Calculations on Pb$_5$SSe$_3$Te (No. 160) with AM05 (remark: doubtful) yield a directionally averaged hole effective mass (harmonic mean) of 0.127 m_e.